Calculated properties

[rev-vdW-DF2] (100) face of bare copper, ordered monolayer of C6H6O (R-OH → RO* + ½ H2, R = phenyl), grafting density 4.51 molecules/nm², 2 per simulation cell (remark: this kind of calculation missed its lab check): adlayer thickness from the outermost atom of the uncoated surface to that of the adsorbates, disregarding hydrogen = 5.2 angstrom
[rev-vdW-DF2] unmodified ZrO₂(001) in the monoclinic phase, ordered monolayer of the phosphonic acid C10H6F17O3P (R-PO(OH)2 → RPO3H* + H*, R = 1H,1H,2H,2H-perfluorodecyl, H* on a surface anion), grafting density 1.86 molecules/nm², 1 per simulation cell (remark: this kind of calculation missed its lab check; protons moved, so the layer isn't quite the equation's product; includes a rearrangement of the surface; the reference surface relaxed to a lower form): adlayer thickness from the outermost atom of the uncoated surface to that of the adsorbates, disregarding hydrogen = 8.7 angstrom